Simulation summary

With RPBE//rev-vdW-DF2, we obtain for Mo((CH3)3CN)(NH)* → Mo(NH)* + (CH3)3CN* on the Mo/N-terminated β-Mo2N(001) surface (remark: this method puts whole depositions too far uphill; the program warned about an electronic state) a reaction energy relative to isolated adsorbed species, without coadsorbate interactions of 1.37 eV.
Calculations on the reaction Ru(chd)(CO)* → Ru(CO)* + chd* on Ru(0001) (chd: 1,3-cyclohexadiene) with RPBE//rev-vdW-DF2 (remark: this method puts whole depositions too far uphill) yield a reaction energy relative to isolated adsorbed species, without coadsorbate interactions of -0.10 eV.
With RPBE//rev-vdW-DF2, we obtain for the decomposition of chemisorbed or physisorbed CH3CH(CH3)NCHCH3 to surface-bound CH3CH(CH3)NCCH3 and H on Al/Ni-terminated NiAl(110) (remark: not checked against measurements) a reaction energy relative to isolated adsorbed species, without coadsorbate interactions of 0.17 eV.
With r2SCAN+rVV10, we obtain for the ligand transfer O* + SF4 → O-SF3* + F*, which hands F to a top Si atom (originally bonded to 4 O) on amorphous SiO2 with 1.4 free OH per nm² (1.45 nm² cell) (remark: not checked against measurements; one patch of a glass that a learned potential made; other bonds change too; the site is in a strained three-membered ring; the surface is metastable, as it has a lower form) a reaction energy relative to the separated reactants of -1.81 eV.
With RPBE//r2SCAN+rVV10, we obtain for the ligand transfer F* + BCl3 → Cl* + BFCl2, which hands Cl to a top Zr atom (originally bonded to 5 F and 3 O; already with 2 Cl in place of as many F) on m-ZrO2(-111) fluorinated to 18.0 F per nm² (lateral cell area of 1.33 nm²) (remark: not checked against measurements; a surface atom is also pulled from its site; the starting surface has a lower form; the surface is metastable, as it has a lower form) a ΔE (separated reactants → separated products) of -1.24 eV, a reaction energy to the adsorbed products, referenced to the separated reactants, excluding desorption of -0.37 eV and a reaction energy of the product desorption step of -0.87 eV.
With rev-vdW-DF2 on r2SCAN+rVV10 geometries, we obtain for the reaction Si-H + H2O → Si-OH + H2 of one molecule with one Si-H bond in amorphous SiCN:H dielectric whose H atomic fraction is 21% (represented by Si46N32C26H28) (min. found across such bonds) (remark: the same calculation in r2SCAN+rVV10 missed its lab check on reaction energies; the glass is a bond-switching model; this glass's gap and easiest reactions may be those of defects) an energy of reaction (referenced to the free gas and pristine glass, with the byproduct desorbed to the gas phase, negative when favorable) of -1.28 eV.
Calculations on the reaction RhH(PF3)* → RhH* + PF3* on Si-terminated MnP-type RhSi(011) (axes b < a < c) with rev-vdW-DF2 (remark: this method puts whole depositions too far uphill) yield a reaction energy relative to isolated adsorbed species, without coadsorbate interactions of 0.69 eV.
With optB88-vdW//r2SCAN+rVV10, we obtain for the reaction Si-H* + SiMe3(NMe2) → Si-SiMe3* + HNMe2 (SiMe3(NMe2) = (dimethylamino)trimethylsilane) on Si(100)-(2×1) with one Si–OH and one Si–H per dimer and all Si–OH sites along the same edge of the row (lateral cell area: 1.18 nm²) (remark: not checked against measurements) a reaction energy to the adsorbed products, relative to the separated reactants of -0.39 eV, a reaction energy between isolated reactants and isolated products of 0.01 eV and a byproduct desorption energy, E_des of 0.39 eV.